## In4SnSiO10 [Amm2]
DFT-PBEsol results
lowest zone-centre optic mode frequency (negative when imaginary): -263.9 cm-1

## Ge5Si9 [R3m, #160]
Tersoff (force field) results
lowest zone-centre optic mode frequency (negative when imaginary): 50.44 cm-1

## NaGe2 [P-3m1, #164]
DFT-PBEsol results
lowest zone-centre optic mode frequency (negative when imaginary): 109.7 cm-1

## Pb8SnSiGe2 [I4/mmm, #139]
DFT (LDA) results
lowest zone-centre optic mode frequency (negative when imaginary): 33.53 cm-1

## beta-lutetium pyrosilicate
PET-OMat-S+D3(BJ) (machine-learned potential) results
lowest zone-centre optic mode frequency (negative when imaginary): 91.76 cm-1

## K2SrH2Br2 [P4/mmm, #123], under 4 GPa
PBE+D3(BJ) results
lowest zone-centre optic mode frequency (negative when imaginary): -349.8 cm-1

## Ru3ZrN4 [C2/m, #12]
PET-MAD-S 1.6 (machine-learned potential) results
lowest zone-centre optic mode frequency (negative when imaginary): -186.1 cm-1

## HgZnS2 [P3m1, #156]
SevenNet-l3i5 (machine-learned potential) results
lowest zone-centre optic mode frequency (negative when imaginary): 43.07 cm-1